Simulation summary

Compound & Space group & Case & Theory & Remark & Result \\
\hline
vacuum-separated HfO$_{2}$ ($\bar{1}$11) slab containing 6 cation layers and constructed from the monoclinic structure (space group P21/c) & - & bare, doped with 1 Ta for Hf and 1 N for O per 44 Å² cell, dopants in the middle layers & r²SCAN+rVV10 & not checked against measurements & solution energy (taking up monoclinic TaON and giving off monoclinic HfO2) 0.522 eV per Ta; vacuum-level step change abs(ΔE$_{vac}$(doped) − ΔE$_{vac}$(undoped)) 0.15 eV \\
gas-phase dissociation AsH2(NEt2)⁺ → AsH2⁺ + NEt2 & - & - & ωB97M-V//ωB97X-D3(BJ) & not checked against measurements; the ion is at best metastable & dissociation energy (T = 0 K) 3.95 eV \\
gaseous RuO & - & name: ruthenium monoxide & ωB97M-V//ωB97X-D3(BJ) & - & ΔE$_{relax}$ (anion, neutral geometry → anion geometry) -0.01 eV \\
Ga$_{7}$Pd$_{3}$ & Im$\bar{3}$m & r2SCAN structure & r²SCAN with spin–orbit coupling + Boltzmann transport with a constant relaxation time & the same calculation in r2SCAN missed its lab check on Hall coefficients for a constant mean free path; the mean Hall coefficient's sign depends on the scattering that is assumed & weak-field ordinary Hall coefficient at 295 K -0.650 ×10⁻¹⁰ m³/C \\
W & Im-3m & in biaxial tension in (100), equal strains in the plane, free along its normal & DFT (r2SCAN) & - & lowest normal-mode frequency of a small supercell at biaxial strain ε = 8% (centre-of-mass translations omitted, negative for an unstable mode) 2.41 THz \\
gas-phase reaction Y(NHMe)3 → YH(NHMe)2 + HN=CH2 & - & - & transition-state theory on ωB97M-V//PBE0-D3(BJ) & not checked against measurements; the saddle lies below the separated products & lg(k∞/s⁻¹) at T = 200 °C -3.9; lg(k∞/s⁻¹) at T = 300 °C -0.1; lg(k∞/s⁻¹) at T = 400 °C 2.6 \\
the reaction Al(CH3)3* + MoO2F2* → Al(CH3)3F* + MoO2F* on Mo(110) & - & - & RPBE//rev-vdW-DF2 & only an estimate, as no saddle converged; further bonds break past the saddle & E$_{act}$ vs. separately adsorbed reactants 0.76 eV \\
amorphous Ga2O3 & - & O atom (neighbours Ga at 1.82 Å (which has 4 O), Ga at 1.89 Å (4 O), Ga at 2.11 Å (5 O); 2.31 Å from the defect) at an O vacancy (charge +2; the missing O was bonded to 4 Ga; nearest metals Ga at 2.1 Å, Ga at 2.2 Å, Ga at 2.3 Å, Ga at 2.4 Å and Ga at 3.3 Å) & HSE06 on r²SCAN geometries & such values missed their lab check; a learned potential made the glass & ¹⁷O NMR quadrupolar coupling parameter C_Q 6.55 MHz; asymmetry parameter of the nuclear quadrupole interaction 0.23 \\
gas-phase dissociative ionization e⁻ + GeMe(NH2)2 → GeMe(NH2)⁺ + NH2 + 2 e⁻ & - & - & r²SCAN-D4//ωB97X-D3(BJ) & not checked against measurements & thermochemical threshold at 0 K 9.96 eV \\
As on the Si site at the Σ11 (113)[1$\bar{1}$0] symmetric tilt grain boundary in fluorite NiSi$_{2}$ & - & one solute atom per 0.72 nm² & DFT (r2SCAN) & not checked against measurements & Rice-Wang strengthening energy per solute atom (positive = strengthening, negative = embrittling), solute in its most stable site on either fracture surface -0.99 eV; work of separation with solute minus that without, per area (solute at the most stable site of either fracture surface) -0.22 J/m²; surface segregation energy from a substitutional site in bulk NiSi$_{2}$, solute at its most stable site on either fracture surface (negative if bound) -1.57 eV \\
amorphous SiO$_{2}$ surface bearing 4.1 OH groups per nm² & - & reaction Ru(chd)(CO)3 → Ru(chd)(CO)2* + CO (Ru(chd)(CO)3 = tricarbonyl(1,3-cyclohexadiene)ruthenium) at a full inhibitor layer of trimethoxy(propyl)silane (bound by Si(nPr)(OMe)3 + H* → SiC5H13O2* + CH4O; 2.8 per nm²), 1.45 nm² cell, gas at 10 Pa & transition-state theory on optB88-vdW//r²SCAN+rVV10 & not checked against measurements; from a constrained structure, not a true saddle; one patch of a glass that a learned potential made; the final products' energy is unknown; the slab has a lower form; with estimated vibrations & lg(r$_{net}$ / s⁻¹) per site, competing pathways excluded, T = 150 °C -41.9; lg(r$_{net}$ / s⁻¹) per site, competing pathways excluded, T = 250 °C -33.9; lg(r$_{net}$ / s⁻¹) per site, competing pathways excluded, T = 350 °C -28.5 \\
CF$_{3}$Cl → CF$_{2}$Cl + F (gas phase) & - & - & CCSD(T)//ωB97X-D3(BJ) & not checked against measurements & bond dissociation energy at 0 K 5.25 eV \\
product complex of the gas-phase protolysis Ru(EtCp)2 + CH3OH → Ru(CH3O)(EtCp) + EtCpH & - & singlet; EtCpH: 1-ethylcyclopentadiene & ωB97X-D3(BJ) & - & d(H–C) for the bond formed by the reaction 1.10 Å; MBO(H–C) for the bond formed during the reaction 0.93 \\
O dangling bond (backed by one Si) near the interface of SiO2 on Si0.75Ge0.25(001) strained to Si & - & 5.4 Å into the amorphous SiO2 from interface 1, Fermi level at the VBM of Si0.75Ge0.25, against H2 molecules & HISS & one site in one model; not checked against measurements & ΔE$_{f}$ (q = -1) from the H-terminated site 3.05 eV \\
low-density a-InGaZnO$_{4}$ (ρ = 5.24 g/cm³) & - & O atom (bonded to 1 In and 2 Zn at 1.87 to 2.09 Å), defect-free, quenched sample 1 & r²SCAN with semicore states & such values missed their lab check; a learned potential made the glass & ¹⁷O NMR quadrupolar coupling parameter C_Q 5.42 MHz \\
silicon-I & - & osmium in an interstitial position, charge +1, spin 1/2, about D2d symmetry, nucleus: Si with 4 Si at 2.36 to 2.40 Å and 1 Os at 2.71 Å, 2.71 Å from the atom with the most spin, mean of 4 alike & hybrid DFT (HSE06) & sensitive to the k-mesh & spin-up minus spin-down electron count in the atom's Voronoi cell -0.001 electrons; s-orbital spin population in the atom's PAW sphere -0.001 electrons; site-projected net spin of p character (PAW sphere) -0.004 electrons; d-projected spin magnetization within the atom's PAW sphere 0.002 electrons \\
O interstitial near the amorphous HfO$_{2}$/amorphous InGaZn$_{4}$O$_{7}$ interface & - & 2.8 Å into the amorphous InGaZn4O7 from interface 1, bonded to 1 In + 1 O + 1 Zn at charge +1, bonded to 1 Ga + 3 Zn at charge -2 & hybrid DFT (HSE06) & one site in one model; a metastable level; the glass itself may hold the carrier; the defect moves or rebonds away from this site; its depth differs with its charge; this method missed its lab check; includes rebonding & mass-weighted atomic displacement on charge capture or emission, ΔQ (0/-1) 22.2 amu^½ Å \\
zincblende indium phosphide & F$\bar{4}$3m & strontium atom occupying an indium lattice site & r²SCAN+rVV10 & - & shortest Sr–P bond length, q = +1 2.89 Å; Sr dopant offset from the lattice site at q = +1 1.15 Å; shortest Sr–P bond length, q = 0 2.80 Å; Sr dopant offset from the lattice site at q = 0 0.82 Å; shortest Sr–P bond length, q = -1 2.80 Å; Sr dopant offset from the lattice site at q = -1 0.60 Å \\
β-silicon nitride & - & oxygen–germanium defect pair (O$_\text{i}$–Ge$_\text{Si}$), charge -1, spin 1/2, about C1 symmetry, nucleus: Si with 1 O at 1.76 Å and 4 N at 1.77 to 1.90 Å, 1.76 Å from the atom with the most spin & DD-PBE0 on HSE06 geometries & this charge is never the stable one & spin-up minus spin-down electron count in the atom's Voronoi cell -0.011 electrons \\
bilayer of WSSe (S-W-Se from the bottom) on WSe2 in AbA AcA stacking & - & sites lettered from the bottom, anions in capitals, strained to a common lattice & optB86b-vdW & not checked against measurements & electrostatic potential step Δφ across the slab (vacuum above minus below) 671.7 mV \\
aqueous etching reaction in which HF acts with ethanoic acid to split the Si–N bond of SiF$_{3}$-NHSiH$_{3}$ (a model cluster for Si3N4) & - & 3 further explicit waters, etchant at 1 mol/L, its parts already together, associative path & ωB97M-V/SMD//B3LYP-D4 & this method missed its lab check & G(reactant complex) − G(separated reactants) at 25 °C 21.5 kJ/mol; G$_{rel}$ of the Si–F bond-forming, H-transfer transition state TS1 (25 °C, zero at separated reactants) 30.8 kJ/mol; free energy of intermediate 1 (adduct) at 25 °C with respect to the separated reactants -2.2 kJ/mol; G$_{rel}$ of the 2nd TS (2 H transfers, T = 25 °C, zero at isolated reactants) 8.1 kJ/mol; G$_{rel}$ of intermediate 2 (adduct, 25 °C, reference: reactants at infinite separation) -24.7 kJ/mol; Gibbs energy of the third activated complex (Si-O bond forming) minus the summed Gibbs energies of the individual reactants at 25 °C -16.4 kJ/mol \\
Ta + Bi system (two neutral atoms in free space) & - & lowest electronic state found, relative to the separate atoms & scalar-relativistic ωB97M-V & not checked against measurements; lacks spin-orbit coupling, which matters here & potential energy of interaction with the atoms 1.2 Å apart 150.9 eV; potential energy of interaction with the atoms 1.3 Å apart 100.5 eV; potential energy of interaction with the atoms 1.4 Å apart 66.83 eV; potential energy of interaction with the atoms 1.5 Å apart 44.52 eV; potential energy of interaction with the atoms 1.6 Å apart 29.60 eV; potential energy of interaction with the atoms 1.8 Å apart 12.00 eV \\
otherwise bare amorphous Al$_{2}$O$_{3}$ slab carrying 9.9 adsorbed HCl per nm² & - & 1.11 nm² cell & RPBE//r²SCAN+rVV10 & a rebuilt layer, which a real surface needn't reach; one patch of a glass that a learned potential made & surface-modification-induced change in vacuum level relative to the electrostatic potential at the slab center 1.52 eV \\
Hf$_{0.5}$Zr$_{0.5}$O$_{2}$ (Pca2₁) doped with Ti at 6.25% of the cation sublattice & - & (001) film at -2% biaxial strain, one quasi-random Hf15Zr15Ti2O64 cell & r²SCAN+rVV10 & - & average QTAIM atomic charge of Ti 2.36 e; average QTAIM atomic charge of Hf 2.72 e; average QTAIM atomic charge of Zr 2.69 e; average QTAIM atomic charge of O -1.34 e \\
clean TiN (100) facet & - & reaction Ru(C6H6)(chd) → Ru(chd)* + C6H6* (Ru(C6H6)(chd) = (benzene)(1,3-cyclohexadiene)ruthenium) at a full inhibitor layer of aniline (bound by aniline → C6H6N* + ½ H2; 4.5 per nm²), less one molecule per cell,, 1.78 nm² cell & r²SCAN+rVV10 & not checked against measurements; from a constrained structure, not a true saddle & transition-state level, with the zero of energy at the separated reactants 2.53 eV; TS energy on the inhibited surface relative to that on the uninhibited surface, each at its best site 3.50 eV \\
hydroxylated monoclinic HfO2(-111), with 2.3 terminal OH and 2.3 bridging OH per nm² & - & C atom (bonded to 2 H, O and C; one of 4 alike) of intact adsorbed Si(OEt)4, coverage 0.76 per nm² & PBEsol ΔSCF on r²SCAN+rVV10 geometries & its lab check passed, but had no case like this & C 1s core-electron binding energy (CEBE) from the adsorbate-free substrate's vacuum level on a scale anchored to one measured line 291.31 eV \\
S at the Σ3 (111)[1-10] symmetric tilt grain boundary (coherent twin) in fcc Ir & - & substituting for Ir, 5.21 solute atoms per nm² & r²SCAN + Landauer transport & this method missed its lab check on pure metals' clean boundaries; may not be converged & RA_doped − RA_clean 0.517 fΩ m²; specific resistance 0.615 fΩ m²; electron reflection coefficient R (mean) 53.8 %; Landauer conductance per unit area 0.8752 ×10¹⁵ S/m² \\
amorphous Ta2O5 with 4.7 OH per nm² & - & tetrakis(dimethylamido)hafnium adsorbed on a full inhibitor layer of aniline (bound by aniline + OH* → C6H6N* + H2O; 3.9 per nm²), 1.27 nm² cell & r²SCAN+rVV10 & one patch of a glass that a learned potential made; the slab has a lower form & shortest H···H distance between the molecule and an inhibitor 2.23 Å; h(Hf) of the precursor above the uppermost heavy atom of the unperturbed layer 1.6 Å; Bader charge of the adsorbate 0.01 e \\
OH* on Si-terminated PtSi(011) (axis setting b < a < c) & - & 1.58 nm² cell & r²SCAN+rVV10//rev-vdW-DF2 & not checked against measurements; the surface itself rearranges; at best metastable in rev-vdW-DF2; may be far too high, as forms that rebuild the surface were set aside & adsorbate formation energy averaged over the layer, 12.7 nm⁻², with chemical potentials set by H$_{2}$O(g) and H$_{2}$(g) -0.95 eV \\
cubic yttria & - & interstitial magnesium diffusion, path: the lowest for long-range travel, charge +2 & DFT (r2SCAN) & not checked against measurements & diffusion barrier 1.10 eV \\
4H-SiC & P63mc & Co on Si's site, 4H polytype, charge -2, spin 3/2, on the hexagonal site of Si, about C3v symmetry, nucleus: Si with 4 C at 1.83 to 1.90 Å, 3.07 Å from the atom with the most spin, mean of 3 alike & hybrid DFT (HSE06) & the isotropic part lacks core polarization & A$_{iso}$(²⁹Si) -2.49 MHz; axial spin-dipolar term b of the ²⁹Si A-tensor (A∥ = a$_{iso}$ + 2b) -0.40 MHz \\
ScF$_{3}$(100) (5-fold-coordinated site) & - & reaction Sc(acac)* + 2 F* → Sc vacancy + ScF2(acac)(g) at a top Sc atom (originally bonded to 5 F), 1.62 nm² cell & r²SCAN+rVV10 & not checked against measurements; the vacancy's form may be peculiar to r2SCAN+rVV10 & energy cost of releasing the etch product from the surface into the gas phase 5.38 eV \\